compound & symmetry & system & functional & remark & result \\
\hline
Co3Rh & P63/mmc & (0001) slab, 4.1 Å thick film & r²SCAN & doubtful & spin polarisation of the electronic states near the Fermi level -53.64 % \\
Ta2VO6 & P42/mnm & (100) surface, 4.8 Å film & HSE06 & not the ground state & electron affinity 4.02 eV \\
NbTa2VC4 & R-3m & Mo on the Nb site (Mo_Nb), 1 in every 4 substituted & PBEsol & - & substitution energy E_sub 1.29 eV \\
LiNbO3-type ZnGeO3 & R3c & B substituting for Ge, 1 in 8 & LDA & doubtful: it includes the strain energy of another functional's geometry & substitution energy E_sub 0.78 eV \\
ordered BaSe0.75Te0.25 & I4/mmm & - & PBEsol & - & stiffness matrix element C33 90.51 GPa; stiffness matrix element C44 14.25 GPa; Poisson's ratio from the Hill-averaged bulk and shear moduli 0.260; longitudinal wave speed c_L in a polycrystal 3.601 km s⁻¹; aggregate shear-wave velocity V_S 2.053 km s⁻¹; θ_D from the mean sound velocity 203.6 K \\
HfSc3 & Pmmn & - & r²SCAN & - & incompressibility 67 GPa \\
ordered GeSe0.5Te0.5 & R3m & As on the Te site (As_Te), 1 in every 7 substituted & LDA & doubtful: it relaxed to a cell whose proportions differ from the given one's by over 8% & substitution energy E_sub 0.60 eV \\
PtWNb6 & I4/mmm & (100) slab, 6.9 Å thick film & r²SCAN & - & surface energy γ 2.47 J m⁻² \\
Mg2Tl & P31m & neutral Tl vacancy (site 2 of 2), 54-atom cell, Mg-rich & r²SCAN & doubtful & E_f 0.93 eV \\
Zn2BeMgTe4 & P3m1 & (11-20) slab, 4.2 Å thick film & HISS & - & theoretical E_g 4.04 eV \\
Ni2USi2 & Fmmm & - & PBEsol & - & electronic density of states near the Fermi level (within about 0.4 eV) 1.523 states/eV per atom; largest local spin magnetic moment μ_spin 1.517 Bohr magnetons \\
RhPt4 & I4/m & (110) surface, 4.4 Å film & LDA & - & work function φ 5.76 eV \\
GaS (gallium(II) sulfide) & Cm & - & rVV10 & - & Voigt–Reuss–Hill shear modulus 20.93 GPa; VRH Young's modulus 52.48 GPa; Poisson's ratio from the Hill-averaged bulk and shear moduli 0.254 \\
Sn3U & P4/mmm & neutral Sn-site vacancy (V_Sn) (site 2 of 2), 32-atom cell, U-rich growth conditions & PBEsol & - & E_f 1.19 eV \\
SnAuPd4 & C2/m & (110) slab, 14.2 Å thick film & PBEsol & - & work function φ 4.84 eV \\
ordered Ga0.2Al0.8P0.8As0.2 & Cm & neutral Al antisite on the P site (Al_P) (site 2 of 4), 30-atom supercell, elemental reference states & r²SCAN & - & E_f 4.79 eV \\